compound & theory & remark & ΔE vs. bulk monoclinic (P21/c) [meV per cation] \\
\hline
bulk cubic P-43m ZrO2 & r2SCAN on r2SCAN+rVV10 geometries & not checked against measurements & 112.2 \\